Calculated properties

Compound & Space group & System & Theory & Remark & Formation energy [eV/atom] \\
\hline
Pd2Ni & I4/mmm & spins ferromagnetic & rVV10 & - & 0.01 \\
YFe2N6 & P6/mmm & - & SCAN+rVV10 & - & -0.14 \\
ordered SnSe$_{0.5}$S$_{1.5}$ & Pmc2$_1$, orthorhombic & - & DFT (PBEsol) & - & -0.25 \\
Ca$_5$Ga$_2$N$_4$ & Cmce, orthorhombic & - & DFT (PBEsol) & - & -0.88 \\
Pt$_7$Ti & Fm$\bar{3}$m, cubic & - & r²SCAN-L & doubtful: it includes the strain energy of another functional's geometry & -0.39 \\
ordered Cd$_{0.25}$Zn$_{0.75}$Te & P$\bar{4}$m2, tetragonal & - & DFT (r2SCAN) & - & -0.55 \\
FeGaIrPt & F$\bar{4}$3m, cubic & - & r²SCAN+rVV10 & - & -0.32 \\
C$_4$H$_7$I$_2$NSe$_2$ & Cc, monoclinic & - & SevenNet-l3i5 (machine-learned potential) & - & -0.10 \\
CoNi3Cu4 & P-4m2 & - & DFT (PBEsol) & - & 0.08 \\
Al3NbO7 & Pnma & - & hybrid DFT (HSE06) & - & -2.76 \\
V5Ru3 & P4/mmm & - & DFT-LDA & doubtful: it includes the strain energy of another functional's geometry & -0.25 \\
AgNi$_2$Sb & P4/mmm, tetragonal & - & DFT (r2SCAN) & - & 0.12 \\
U2Pt2Sn & P4/mbm & - & DFT-LDA & doubtful: it includes the strain energy of another functional's geometry & -0.39 \\
Cs$_{4}$BiAsO$_{5}$ & Cm & - & AM05 & doubtful: it includes the strain energy of another functional's geometry & -1.40 \\
RhSi$_2$Zn & P4/nmm, tetragonal & - & DFT (PBEsol) & - & -0.36 \\
Co$_3$GaMg$_2$ & R$\bar{3}$m, rhombohedral & - & SevenNet-l3i5 (machine-learned potential) & - & -0.14 \\
Co$_3$GeNi$_2$Si$_4$ & Amm2, orthorhombic & - & GAM & - & -0.80 \\
IrNb$_7$ & R$\bar{3}$m, rhombohedral & - & SevenNet-l3i5 (machine-learned potential) & - & -0.15 \\
BiCaF$_6$ & P$\bar{3}$, trigonal & - & DFT (PBEsol) & - & -2.60 \\
MoNi$_9$Sb$_2$ & P4/mmm, tetragonal & - & DFT (r2SCAN) & - & -0.05 \\
EuNi$_4$Sb$_2$ & P4$_2$/mnm, tetragonal & - & DFT (r2SCAN) & - & -0.34 \\
Hf3Ga2 & P4/mbm & - & hybrid DFT (HSE06) & - & -0.49 \\
In3AlSb4 & P4/mmm & - & PET-MAD-S 1.6 (machine-learned potential) & - & -0.01 \\
Fe$_4$GaN$_2$Zn & P$\bar{6}$m2, hexagonal & - & DFT (PBEsol) & doubtful: it relaxed to a cell whose proportions differ from the given one's by over 8% & -0.16 \\